{"formula": "rhombohedral MgRh₃Te₆", "sg": "R-3", "xc": "r2SCAN", "magnetic moment per atom [μ_B/atom]": 0.00}
{"formula": "cubic RbNaMg₂H₆", "sg": "Fm-3m", "xc": "r2SCAN", "magnetic moment per atom [μ_B/atom]": 0.00}
{"formula": "orthorhombic YSeCl", "sg": "Pmmn", "xc": "r2SCAN+rVV10", "magnetic moment per atom [μ_B/atom]": 0.00}
{"formula": "BaPt2Al2", "sg": "I4/mmm", "xc": "r2SCAN", "magnetic moment per atom [μ_B/atom]": 0.00}
{"formula": "orthorhombic SmCdSn", "sg": "Pnma", "xc": "r2SCAN", "remark": "4f moments left out", "magnetic moment per atom [μ_B/atom]": 0.00}
{"formula": "orthorhombic RaNi₁₂B₆", "sg": "Cmc2₁", "xc": "r2SCAN", "magnetic moment per atom [μ_B/atom]": 0.00}
{"formula": "La2Rh2In", "sg": "P4/mbm", "xc": "r2SCAN", "magnetic moment per atom [μ_B/atom]": 0.00}
{"formula": "GeI2", "sg": "R-3m", "xc": "rev-vdW-DF2", "magnetic moment per atom [μ_B/atom]": 0.00}